## F-43m GaAs containing 6.9×10²⁰ cm⁻³ of Hf_Ga defects (3.12% of Ga sites), periodic charge-neutral doping, pristine r2SCAN lattice constants, SOC not included
r²SCAN results
remark: not checked against measurements; dopant states pin the Fermi level, so the carrier count is an estimate
mean energy of the minority-spin Hf d level in the conduction band relative to the VBM: 1.94 eV
minimum energy of the minority-spin Hf d band within the conduction band, measured from the valence-band edge: 1.69 eV
E_top(Hf d, minority spin, in CB) − E_VBM: 2.34 eV
occupancy of the minority-spin Hf d resonance in the conduction band: 0.0 %
fraction of the minority-spin Hf d conduction-band state localized on Hf: 42 %